Computed values

Q: What does PBE+U give for La4FeCoO8 [Cmmm]?
A: The maximum local spin moment is 4.130 μ_B.

Task: estimate the r2SCAN result for AgCr2ReO8 [No. 82].
Answer: maximum local spin moment 3.660 μ_B